formula & space group & case & functional & remark & result & observed \\
\hline
rhombohedral Pb$_5$SSe$_2$Te$_2$ & R3m & - & MACE-MPA-0 (machine-learned potential) & - & C$_{44}$ 31.25 GPa & - \\
trigonal HfTaSe$_4$ (hafnium tantalum selenide) & P-3m1 & point defect $\mathrm{As_{Se}}$ (next to 3 Hf), 1 in 16 & r2SCAN+D3(BJ) & - & energy of substitution 1.97 eV & - \\
PaSb2 & P4/nmm & (100) surface, 6.4 Å film & MACE-MPA-0 (machine-learned potential) & - & surface energy 1.04 J/m^2 & - \\
tetragonal TaP (tantalum phosphide) & I4$_1$md & - & PET-MAD-S 1.6 (machine-learned potential) & - & cell volume per atom 15.7 Å3/atom & - \\
rhombohedral InAl$_3$O$_6$ (indium aluminum oxide) & R3 & point defect $\mathrm{Sn_{In}}$, 1 in 4 & PBE+D3(BJ) & - & total spin magnetic moment of the cell 0.926 Bohr magnetons; maximum local spin moment 0.313 Bohr magnetons & - \\
SrCa & P4/mmm & neutral Ca vacancy, 32-atom cell & DFT-PBEsol & - & electronic DOS in a window of about ±0.4 eV centered on the Fermi energy 1.264 states/eV per atom & - \\
Cs6O2ICl & P-6m2 & (11-20) surface, 12.2 Å film & SCAN & doubtful: it includes the strain energy of another functional's geometry & surface energy 0.10 J/m^2 & - \\
hexagonal ZrSiC$_2$ & P6$_3$mc & (10-10) surface plane, 8.5 Å film & DFT (LDA) & - & IP 3.44 eV & - \\
monoclinic Li$_5$Al$_4$ intermetallic & C2/m & point defect $\mathrm{Zn_{Al}}$ (next to 3 Al and 11 Li), 1 in 32 & r2SCAN+rVV10 & - & energy of substitution -0.07 eV & - \\
monoclinic Sr$_2$HfSnO$_6$ (strontium hafnium tin oxide) & C2/m & point defect $\mathrm{V_{O}}^{×}$ (3-fold site), 30-atom cell, from the pure elements & r2SCAN+D3(BJ)-ATM & doubtful: it includes the strain energy of another functional's geometry & ΔE$_f$ 5.24 eV & - \\
trigonal BaSrCd$_4$As$_4$ (barium strontium cadmium arsenide) & P-3m1 & point defect $\mathrm{Ba_{Cd}}^{×}$ (site 1 of 2), 30-atom cell & DFT-r2SCAN & - & calculated largest gap near E$_F$ 0.758 eV; calculated E$_{gap}$ (HOMO-LUMO) 0.758 eV & - \\
trigonal Ge$_2$SiC & P3m1 & - & DFT (LDA) & - & electronic DOS in a window of about ±0.2 eV centered on the Fermi energy 0.140 states/eV per atom & - \\
rhombohedral LaYGeI$_2$ & R3m & freestanding sheet, 2 layers & PBE+D3(BJ) & doubtful & conduction band minimum below the vacuum level 4.35 eV & - \\
TlI & Cmcm & sheet, 4 layers & r2SCAN+rVV10 & - & IP 5.30 eV & TlI (Cmcm): ionisation energy = 5.6 eV (p-type) \\
InGaAlAs3 & Imm2 & neutral Al vacancy, 30-atom cell & DFT-PBEsol & - & calculated largest gap near E$_F$ 0.325 eV; calculated E$_{gap}$ (HOMO-LUMO) 0.000 eV & - \\
orthorhombic Ca$_2$Cu$_3$O$_5$ (calcium copper oxide) & Immm & - & DFT-PBEsol & - & heat of formation -1.57 eV per atom & - \\